{"compound": "Pt4GeSi3", "space_group": "#160", "method": "DFT-PBEsol", "ρ_calc [g/cc]": 12.96, "mean nearest-neighbour (NN) spacing [Å]": 2.492, "unit cell dimension a [Å]": 6.957, "unit-cell parameter c [Å]": 8.594, "average distance from the Pt site to its 13 nearest neighbors [Å]": 2.938}
{"compound": "rock-salt ScS", "space_group": "#225", "method": "DFT-PBE", "ρ_calc [g/cc]": 3.592, "mean nearest-neighbour (NN) spacing [Å]": 2.611, "unit cell dimension a [Å]": 5.222, "average distance from the Sc site to its 6 nearest neighbors [Å]": 2.611, "experiment": "density 3.66 g/cm³ (NaCl type, 298 K), a = 5.19 Å (NaCl type, 298 K)"}
{"compound": "WP", "space_group": "#109", "method": "DFT-PBE", "ρ_calc [g/cc]": 12.16, "mean nearest-neighbour (NN) spacing [Å]": 2.467, "unit cell dimension a [Å]": 3.235, "unit-cell parameter c [Å]": 11.21, "average distance from the W site to its 6 nearest neighbors [Å]": 2.471, "experiment": "WP (MnP-type, Pnma): density 12.3 g/cm³"}
{"compound": "AlB5Sb6", "space_group": "#189", "method": "rVV10", "ρ_calc [g/cc]": 4.377, "mean nearest-neighbour (NN) spacing [Å]": 2.215, "unit cell dimension a [Å]": 6.727, "unit-cell parameter c [Å]": 7.856, "average Sb-site bond length (first coordination sphere) [Å]": 2.196}
{"compound": "MgCdAlGa3S8", "space_group": "#160", "method": "DFT-PBEsol", "ρ_calc [g/cc]": 3.835, "mean nearest-neighbour (NN) spacing [Å]": 2.436, "unit cell dimension a [Å]": 7.285, "unit-cell parameter c [Å]": 17.79, "average distance from the S site to its 4 nearest neighbors [Å]": 2.451}
{"compound": "cubic Mg2Sn", "method": "DFT-r2SCAN", "ρ_calc [g/cc]": 3.602, "mean nearest-neighbour (NN) spacing [Å]": 2.926, "unit cell dimension a [Å]": 6.757, "average distance from the Sn site to its 8 nearest neighbors [Å]": 2.926, "experiment": "density 3.53 g/cm³ (298 K), a = 6.75 Å (antifluorite)"}
{"compound": "Mn2PtNi9", "space_group": "#123", "method": "DFT-PBEsol", "ρ_calc [g/cc]": 10.37, "mean nearest-neighbour (NN) spacing [Å]": 2.483, "unit cell dimension a [Å]": 3.541, "unit-cell parameter c [Å]": 10.64, "average distance from the Mn site to its 12 nearest neighbors [Å]": 2.489}
{"compound": "Mg2PbZnTe4", "space_group": "#160", "method": "DFT-PBE", "ρ_calc [g/cc]": 4.767, "mean nearest-neighbour (NN) spacing [Å]": 2.811, "unit cell dimension a [Å]": 4.568, "unit-cell parameter c [Å]": 48.09, "average distance from the Pb site to its 4 nearest neighbors [Å]": 3.159}
{"compound": "rock-salt GeSe", "system": "+1.5% biaxial strain parallel to (001)", "method": "DFT-PBEsol", "ρ_calc [g/cc]": 5.698, "mean nearest-neighbour (NN) spacing [Å]": 2.776, "shortest center-to-vertex distance in the Se coordination polyhedron [Å]": 2.776, "maximum distance from Se to its first-shell neighbors [Å]": 2.821, "(001) out-of-plane strain [%]": -0.098, "experiment": "unstrained GeSe (orthorhombic, Pnma): density 5.6 g/cm³ (298 K)"}
{"compound": "TaPtSi", "space_group": "#216", "method": "DFT-PBEsol", "ρ_calc [g/cc]": 12.76, "mean nearest-neighbour (NN) spacing [Å]": 2.575, "unit cell dimension a [Å]": 5.947, "average distance from the Pt site to its 8 nearest neighbors [Å]": 2.575}
{"compound": "Sc8AlBN10", "space_group": "#166", "method": "DFT-PBE", "ρ_calc [g/cc]": 4.195, "mean nearest-neighbour (NN) spacing [Å]": 2.186, "unit cell dimension a [Å]": 3.129, "unit-cell parameter c [Å]": 75.27, "average distance from the B site to its 6 nearest neighbors [Å]": 2.038}
{"compound": "KTaS3", "space_group": "#221", "method": "DFT-PBE", "ρ_calc [g/cc]": 4.557, "mean nearest-neighbour (NN) spacing [Å]": 2.635, "unit cell dimension a [Å]": 4.866, "average distance from the S site to its 2 nearest neighbors [Å]": 2.433}